| compound | symmetry | system | functional | remark | result |
|---|---|---|---|---|---|
| S4WZr | P-6m2, #187 | In_Zr, on 1 of 4 sublattice sites | PBE+D3(BJ) | - | DOS near EF (about ±0.4 eV) 0.178 states/eV per atom |
| Nb6AlSb | Pm-3 | neutral Nb-on-Sb antisite, 32-atom cell | PBE | - | DOS near EF (about ±0.4 eV) 1.045 states/eV per atom |
| GeSi4C4Sn | Cm | In substituting for Si (site 1 of 4), 1 in 12 | LAK | doubtful | DOS near EF (about ±0.4 eV) 0.034 states/eV per atom |
| ordered Hf0.75Zr0.25SnSe4 | - | sheet | PBEsol | - | DOS near EF (about ±0.4 eV) 0.217 states/eV per atom; mixing energy relative to isostructural HfSnSe4 and ZrSnSe4 sheets -0.007 meV per atom |
| Cu2PbS4Zn | I-4, #82 | - | PBE+D3 | doubtful: the average over energy may be far from the value at the Fermi level itself, and can even change the other way | DOS near EF (about ±0.4 eV) 0.346 states/eV per atom |
| GaSbTe3 | R3m, #160 | Pb_Ga, Pb doping level: 14.3% | PBE+D3(BJ) | - | DOS near EF (about ±0.4 eV) 0.387 states/eV per atom |
| ordered Ni2Hf0.5Zr0.5Si2 | Cmmm, #65 | - | SCAN | - | DOS near EF (about ±0.4 eV) 0.522 states/eV per atom |
| ReRu3 | P63/mmc, #194 | neutral Re_Ru, 24-atom supercell | PBEsol | - | DOS near EF (about ±0.4 eV) 0.700 states/eV per atom |